Q: What does DFT-HSE06 give for cubic CoRuTiGe (space group F-43m)?
A: The average DOS within approximately ±0.2 eV of the Fermi level is 0.247 states/eV per atom, the degree of spin polarisation around E_F is 99.86 % and the maximum spin magnetic moment on a single atom is 1.474 μB.

Q: What does DFT-HSE06 give for a neutral P-on-In antisite (P(In)) (site 5 of 7) in orthorhombic In7N2PAs4 (space group Imm2) (supercell of 28 atoms)?
A: The theoretical occupied-unoccupied gap is 0.000 eV.

Q: What does r2SCAN+SOC give for a neutral La-on-Rh antisite (La(Rh)) in tetragonal Al5RhLa (space group P4/mmm) (relative to the pure elements, supercell of 28 atoms) (remark: doubtful: it includes the strain energy of another functional's geometry)?
A: The formation energy is 3.89 eV.

Q: What does TM give for a neutral O interstitial defect (O(i)) in tetragonal AgIrRu6 (space group P4/mmm) (supercell of 32 atoms)?
A: The average DOS within approximately ±0.4 eV of the Fermi level is 1.102 states/eV per atom.

Q: What does DFT-PBEsol give for the (100) facet of tetragonal Al2Au2Y (space group I4/mmm) (10.2 Å thick layer) (remark: doubtful)?
A: The average DOS within approximately ±0.2 eV of the Fermi level is 0.588 states/eV per atom.

Q: What does DFT-PBEsol give for D024 Pd3Ti (space group P63/mmc)?
A: The theoretical band gap is 0.00 eV.

Q: What does rev-vdW-DF2 give for a freestanding sheet of monoclinic ZrSe2Cl2 (space group C2/m) (layer number N = 1)?
A: The IP is 6.10 eV.

Task: estimate the DFT-HSE06 result for a P atom occupying a S lattice site (P(S)) (5-fold site) in monoclinic YLaS3 (space group P21/m) (1/24 substitution).
Answer: a 7.917 angstrom, cell length b 4.013 angstrom, c-axis length 7.932 angstrom, mean dopant–neighbour distance over the 5 closest atoms 2.962 angstrom and volume change per atom 0.331 %

Q: What does DFT-PBEsol give for the (11-20) facet of hexagonal LuLaO3 (space group P63/mmc) (7.6 Å thick layer)?
A: The IP is 4.42 eV.

Q: What does r2SCAN+D3(BJ) give for a freestanding sheet of rhombohedral ZrSHBr (space group R3m) (layer number N = 1)?
A: The E_form is -1.44 eV/atom.

Task: estimate the MS1 result for orthorhombic Sc4As3Se (space group Cmmm).
Answer: average DOS within approximately ±0.4 eV of the Fermi level 0.249 states/eV per atom

Q: What does DFT-PBEsol give for a neutral In-on-Ta antisite (In(Ta)) in tetragonal InNi6Ta (space group P4/mmm) (relative to the pure elements, supercell of 32 atoms)?
A: The formation energy is 1.59 eV.

Task: estimate the BEEF-vdW result for a neutral Ru self-interstitial (Ru(i)) in tetragonal RuCoSrGe2 (space group I-4m2) (relative to the pure elements, supercell of 25 atoms) (remark: doubtful: it includes the strain energy of another functional's geometry).
Answer: formation energy 2.31 eV

Q: What does r2SCAN+D3(BJ) give for NbSn2PtTe7Se (space group Pm)?
A: The average DOS within approximately ±0.4 eV of the Fermi level is 0.442 states/eV per atom.

Task: estimate the DFT-PBEsol result for the (110) surface of NbRh2Al3 (space group P4/mmm) (4.2 Å film).
Answer: average DOS within approximately ±0.2 eV of the Fermi level 0.440 states/eV per atom

Task: estimate the PET-OMat-S (machine-learned potential) result for the (10-10) facet of trigonal PtRh2Mn3 (space group P-3m1) (3.7 Å thick layer).
Answer: γ_surf 2.02 J/m²

Q: What does DFT-PBEsol give for the (100) surface of Pr2O2Te (space group I4/mmm) (7.9 Å film)?
A: The γ_surf is 1.02 J/m².

Q: What does DFT-PBEsol give for the (001) facet of tetragonal ScNdGe (space group I4/mmm) (7.9 Å thick layer)?
A: The WF is 2.28 eV.

Q: What does DFT-HSE06 give for monoclinic Ag2Pd5 (space group C2/c)?
A: The average DOS within approximately ±0.4 eV of the Fermi level is 0.812 states/eV per atom.

Task: estimate the DFT-PBEsol result for rhombohedral GaSbS2 (space group R-3m).
Answer: cell volume per atom 21.2 Å^3/atom

Q: What does DFT-r2SCAN give for the (101) facet of tetragonal Ag4HfSc (space group P4/mmm) (13.0 Å thick layer)?
A: The γ_surf is 1.77 J/m².

Q: What does DFT-PBEsol give for the (11-20) surface of Ga2Al2NP3 (space group R3m) (5.5 Å film)?
A: The E_vac − E_CBM is 4.75 eV.

Task: estimate the PBEsol+D3(BJ) result for the (010) surface of In3Ga2AsSb4 (space group Cm) (8.9 Å film) (remark: doubtful: it includes the strain energy of another functional's geometry).
Answer: γ_surf 0.74 J/m²

Q: What does DFT-HSE06 give for the (10-10) surface of Pd2Bi (space group P-62m) (20.0 Å film)?
A: The average DOS within approximately ±0.2 eV of the Fermi level is 0.392 states/eV per atom.